clean GaAs(110), neutral Al atom on Ga's site, 1.35 nm² cell / r2SCAN+rVV10 / mean Al–host bond length with Al in the top atomic layer 2.42 Å / average bond length between Al in the second atomic layer and its host neighbors 2.46 Å / mean Al–host bond distance with Al in the 3rd atomic layer 2.45 Å / mean length of the Al atom's bonds to the host (in the fourth atomic layer) 2.45 Å / mean bond length ⟨d(Al–host)⟩ for Al at a site in the 6th atomic layer 2.45 Å
bare Ge(001)-2×1 surface, neutral Al atom on Ge's site, 1.28 nm² cell / r2SCAN+rVV10 / mean bond length ⟨d(Al–host)⟩ for Al at a site in the 6th atomic layer 2.45 Å / mean length of the Al atom's bonds to the host (in the ninth atomic layer) 2.45 Å